Task: estimate the r2SCANh, of the electrons alone, at long wavelengths result for KLi3Lu4Si4O16 (P1).
Answer: n 1.708 and Δn 0.036

Q: What does r2SCANh, of the electrons alone, at long wavelengths give for triclinic Mo$_2$O$_{11}$V$_2$ (P1)?
A: The n is 2.232 and the Δn is 0.509.

Q: What does r2SCANh, of the electrons alone, at long wavelengths give for Sn3GeS4 (R3)?
A: The n is 3.035 and the Δn is 0.023.

Q: What does PBEsol+U, on the structure from r2SCAN+U, of the electrons alone, at long wavelengths give for orthorhombic FeNbO$_8$Ti$_2$ (Amm2)?
A: The n is 2.763 and the Δn is 0.198.

Q: What does LDA, of the electrons alone, at long wavelengths give for monoclinic BaLaO$_6$ScZr (C2/m)?
A: The n is 2.250 and the Δn is 0.062.

Task: estimate the r2SCAN, of the electrons alone, at long wavelengths result for Na3LiMg4Al2(PO4)6 (C2).
Answer: n 1.642 and Δn 0.008

Task: estimate the r2SCANh, of the electrons alone, at long wavelengths result for UWO6 (R-3).
Answer: n 2.437 and Δn 0.052

Task: estimate the HSE06, on the structure from r2SCAN+U, of the electrons alone, at long wavelengths result for orthorhombic LiNiO$_2$ (Pmmn).
Answer: n 2.406 and Δn 0.618

Task: estimate the HSE06, on the structure from r2SCAN+U, of the electrons alone, at long wavelengths result for Magnéli phase O$_{13}$Ti$_7$.
Answer: n 2.541 and Δn 0.508

Q: What does r2SCAN, of the electrons alone, at long wavelengths give for tetragonal P$_2$Sr$_3$ (I-42d)?
A: The n is 2.847 and the Δn is 0.095.

Q: What does HSE06, on the structure from r2SCAN, of the electrons alone, at long wavelengths give for orthorhombic GdHf$_2$O$_6$Rb (Cmc2$_1$)?
A: The n is 1.991 and the Δn is 0.038.

Task: estimate the r2SCAN0, of the electrons alone, at long wavelengths result for monoclinic AsBa$_2$O$_{12}$Rb$_3$W$_2$ (P2$_1$/m).
Answer: n 1.573 and Δn 0.019

Q: What does HSE06, on the structure from r2SCAN+U, of the electrons alone, at long wavelengths give for triclinic Cr$_2$O$_7$Ti$_2$ (P-1)?
A: The n is 2.346 and the Δn is 0.134.

Q: What does HSE06, on the structure from r2SCAN+U+rVV10, of the electrons alone, at long wavelengths give for orthorhombic Cu$_2$O$_3$Sr (Cmmm)?
A: The n is 2.151 and the Δn is 0.588.

Task: estimate the HSE06, on the structure from r2SCAN, of the electrons alone, at long wavelengths result for GdWN3 (Pna21).
Answer: n 3.195 and Δn 0.244

Q: What does PBEsol+U, of the electrons alone, at long wavelengths give for monoclinic F$_8$K$_6$MnO$_4$TiZr (C2/m)?
A: The n is 1.733 and the Δn is 0.276.